Calculated properties

At the r2SCAN+rVV10 with HSE06 band edges level, FeSe2(001) [Pnnm]/SnNb2O6(100) [C2/c] shows a valence band lineup (FeSe2 measured from SnNb2O6) of 0.81 eV and a conduction band lineup (FeSe2 measured from SnNb2O6) of -0.11 eV.